r²SCAN+rVV10 run on (Al, Ta) co-doped monoclinic ZrO₂ (P21/c) with 12.5% Al and 12.5% Ta on the cation sites, zero external stress, random alloy modelled by one Zr₂₄Al₄Ta₄O₆₄ SQS finished: monoclinic angle = 98.3 degrees, volume per cation site = 33.90 Å³